DFT results

H-phase Ti2AlN was studied in the RPA on formation and cohesion (on r²SCAN's orbitals) (remark: from hcp Ti), where its ΔE_f^RPA equals -1.177 eV atom⁻¹. columbite-type MgV2O6 (Pbcn) was studied in HSE06, where its calculated E_g^dir equals 3.78 eV, its density ρ equals 4.09 g/cm³ and its E_compound − E_competing phases equals 76 meV/atom. Within r²SCAN, a (01-12) slab of Y3ZnIn2 (P-3m1) is found to have a WF of 3.5 eV. Within r²SCAN+DMFT at 600 K with a fixed double counting, paramagnetic, CrMnB2 (Amm2) is found to have a paramagnetic DMFT band gap of 0.0 eV, a maximum DMFT instantaneous local moment √⟨m_z²⟩ of 2.17 μB and a max. long-lived local moment m_z (DMFT, PM phase) of 1.16 μB. A (101) slab of CuPdS2 (P42/mmc) was studied in r²SCAN, where its γ_surf equals 0.6 J m⁻². Zr2CdZn2 (I4/mmm) was studied in r²SCAN, where its G equals 42 GPa and its Young's modulus (Y) equals 111 GPa. Zn3Al2Te6 (C2) was studied in r²SCAN+rVV10, where its G equals 23 GPa and its Young's modulus (Y) equals 58 GPa. Within r²SCAN, Sc2IrIn8 (P4/mmm) is found to have an E_form of -0.4 eV atom⁻¹. A (100) slab of DyThNi4 (F-43m) (ISPIN = 1) was studied in r²SCAN, where its γ_surf equals 1.2 J m⁻². SiTeS (C2/m) was studied in r²SCAN, where its K_0 equals 9 GPa. Fe5Al3B2 (P4/mbm) was studied in r²SCAN, where its density ρ equals 5.90 g/cm³, its E_compound − E_competing phases equals 114 meV/atom, its E_coh equals 4.81 eV atom⁻¹ and its electronic DOS g(E_F) equals 0.43 per eV per atom. Within r²SCAN+rVV10, silver thioarsenate (Pmn21) (gap: HSE06, wavelength: 589, thickness: 500) is found to have a calculated Kane energy at the minimum direct band gap of 1.14 eV.